Simulation summary

the reaction Hf(CH3O)(MeCp)* → Hf(CH3O)* + (MeCp)* on Hf/N-terminated HfN(100) was studied in harmonic transition-state theory on r²SCAN+rVV10//rev-vdW-DF2 (remark: the same calculation in rev-vdW-DF2 missed its lab check on barriers), where its log10 of the forward rate constant in s⁻¹ (200 °C) equals -8.2, its log10 of the forward rate constant in s⁻¹ (300 °C) equals -4.5, its log10 of the forward rate constant in s⁻¹ (400 °C) equals -2.0 and its log10 of the backward rate constant in s⁻¹ (300 °C, per site at unit coverages) equals 6.4. the reaction Mo(C6H6)2* → Mo(cyclo[CCHCHCHCHCH])(C6H6)* + H* on Si-terminated tetragonal MoSi2(112) precovered with 19.4 Mo per nm² (1.65 nm² cell) was studied in harmonic transition-state theory on optB88-vdW//rev-vdW-DF2 (remark: the same calculation in rev-vdW-DF2 missed its lab check on clean surfaces' barriers; the surface itself rearranges; an adsorbed state may be short-lived; the barrier may be far too high, as the path may not begin at the reactant's lowest pose; may be too fast, as any rise to the separated fragments isn't counted), where its log10 of the forward rate constant in s⁻¹ (200 °C) equals -2.1, its log10 of the forward rate constant in s⁻¹ (300 °C) equals 0.6 and its log10 of the forward rate constant in s⁻¹ (400 °C) equals 2.5. Within harmonic transition-state theory on optB88-vdW//rev-vdW-DF2, the reaction Rh(MeCp)(chd)* + O* → Rh(chd)* + cyclo[C(CH3)(O)CHCHCHCH]* on Rh(100) (chd: 1,3-cyclohexadiene) (remark: the same calculation in rev-vdW-DF2 missed its lab check on barriers; an adsorbed state has a lower form, perhaps behind a barrier; the path may rise further; only an estimate, as no saddle converged) is found to have a log10 of the forward rate constant in s⁻¹ (200 °C, per site at unit coverages) of 7.4, a log10 of the forward rate constant in s⁻¹ (300 °C, per site at unit coverages) of 8.2 and a log10 of the forward rate constant in s⁻¹ (400 °C, per site at unit coverages) of 8.7. Within harmonic transition-state theory on RPBE//rev-vdW-DF2, the reaction CoCp2* → Co(Cp)* + (Cp)* on Co/Si-terminated CoSi(100) precovered with 1.9 (Cp) per nm² (1.56 nm² cell) (remark: a lower path may have been missed; DFT didn't follow the whole path; may be too fast, as any rise to the separated fragments isn't counted) is found to have a log10 of the forward rate constant in s⁻¹ (200 °C) of -13.8, a log10 of the forward rate constant in s⁻¹ (300 °C) of -9.3, a log10 of the forward rate constant in s⁻¹ (400 °C) of -6.1 and a log10 of the reaction probability per collision from the gas (300 °C, if the layer doesn't block it) of -28.2. the reaction Si2H6* → 2 SiH3* on Ni/Si-terminated NiSi(111) precovered with 2.6 PF3 per nm² (1.16 nm² cell) was studied in harmonic transition-state theory on r²SCAN+rVV10//rev-vdW-DF2 (remark: the same calculation in rev-vdW-DF2 missed its lab check on clean surfaces' barriers; the surface itself rearranges; the layer rearranges into a higher form than its reference, and a lower one may exist), where its log10 of the forward rate constant in s⁻¹ (200 °C) equals 5.0, its log10 of the forward rate constant in s⁻¹ (300 °C) equals 6.0, its log10 of the forward rate constant in s⁻¹ (400 °C) equals 6.7 and its log10 of the backward rate constant in s⁻¹ (300 °C, per site at unit coverages) equals -7.7. the reaction SiH2I2* → SiHI2* + H* on Si-terminated CoSi2(111) precovered with 3.6 CO per nm² (1.12 nm² cell) was studied in harmonic transition-state theory on RPBE//rev-vdW-DF2 (remark: the reactant is unbound in this method, so this means little), where its log10 of the forward rate constant in s⁻¹ (200 °C) equals 5.8, its log10 of the forward rate constant in s⁻¹ (300 °C) equals 7.0 and its log10 of the forward rate constant in s⁻¹ (400 °C) equals 7.8. Within harmonic transition-state theory on rev-vdW-DF2, the elementary step SiCl2F* → SiCl2* + F* at the Si/Ti-terminated (0001) surface of Ti5Si3 (remark: this method missed its lab check on barriers; the program warned about an electronic state; the barrier may be too low, as DFT didn't follow the whole path) is found to have a log10 of the forward rate constant in s⁻¹ (200 °C) of 5.5, a log10 of the forward rate constant in s⁻¹ (300 °C) of 6.8, a log10 of the forward rate constant in s⁻¹ (400 °C) of 7.8 and a log10 of the backward rate constant in s⁻¹ (300 °C, per site at unit coverages) of -3.3. Within harmonic transition-state theory on r²SCAN+rVV10//rev-vdW-DF2, the elementary step AlCl3* → AlCl2* + Cl* over Al/Co-terminated CoAl(110) with 14.3 Al adatoms per nm² (0.91 nm² cell) (remark: the same calculation in rev-vdW-DF2 missed its lab check on clean surfaces' barriers; the slab's lower magnetic state isn't used; may be too fast, as any rise to the separated fragments isn't counted) is found to have a log10 of the forward rate constant in s⁻¹ (200 °C) of 10.6, a log10 of the forward rate constant in s⁻¹ (300 °C) of 11.0, a log10 of the forward rate constant in s⁻¹ (400 °C) of 11.3 and a log10 of the reaction probability per collision from the gas (300 °C) of 0.0. the elementary step AlF2* → AlF* + F* at the Al/Ru-terminated (110) surface of RuAl was studied in harmonic transition-state theory on optB88-vdW//rev-vdW-DF2 (remark: the same calculation in rev-vdW-DF2 missed its lab check on barriers), where its log10 of the forward rate constant in s⁻¹ (200 °C) equals 8.2, its log10 of the forward rate constant in s⁻¹ (300 °C) equals 9.1, its log10 of the forward rate constant in s⁻¹ (400 °C) equals 9.7 and its log10 of the backward rate constant in s⁻¹ (300 °C, per site at unit coverages) equals 12.4. CHCHCHCHC(ads) → CCHCHCHC(ads) + H(ads) on Al/Cu-terminated θ-CuAl2(101) was studied in harmonic transition-state theory on optB88-vdW//rev-vdW-DF2 (remark: the same calculation in rev-vdW-DF2 missed its lab check on barriers; the surface itself rearranges), where its log10 of the forward rate constant in s⁻¹ (200 °C) equals 0.7, its log10 of the forward rate constant in s⁻¹ (300 °C) equals 2.9, its log10 of the forward rate constant in s⁻¹ (400 °C) equals 4.4 and its log10 of the backward rate constant in s⁻¹ (300 °C, per site at unit coverages) equals 5.6. Cl loss from Ti(CH3)Cl3* to form Ti(CH3)Cl2* and Cl* on the Si-terminated (111) facet of C54-type TiSi2 already bearing 17.6 Ti adatoms per nm² (1.36 nm² cell) was studied in harmonic transition-state theory on r²SCAN+rVV10//rev-vdW-DF2 (remark: the same calculation in rev-vdW-DF2 missed its lab check on clean surfaces' barriers; the program warned about an electronic state; it may split as it lands; may be too fast, as any rise to the separated fragments isn't counted), where its log10 of the forward rate constant in s⁻¹ (200 °C) equals 10.2, its log10 of the forward rate constant in s⁻¹ (300 °C) equals 10.6 and its log10 of the forward rate constant in s⁻¹ (400 °C) equals 11.0. Within harmonic transition-state theory on rev-vdW-DF2, the reaction Ti(CH3)Cl3* → Ti(CH3)Cl2* + Cl* on Al-terminated Al3Ti(110) precovered with 3.6 CH3CH(CH2)CH3 per nm² (1.4 nm² cell) (remark: this method missed its lab check on clean surfaces' barriers; the barrier may be too high, as the path starts above the reactants' lowest state; DFT didn't follow the whole path; may be too fast, as any rise to the separated fragments isn't counted) is found to have a log10 of the forward rate constant in s⁻¹ (200 °C) of 0.5, a log10 of the forward rate constant in s⁻¹ (300 °C) of 2.4, a log10 of the forward rate constant in s⁻¹ (400 °C) of 3.8 and a log10 of the reaction probability per collision from the gas (300 °C, if the layer doesn't block it) of -9.4.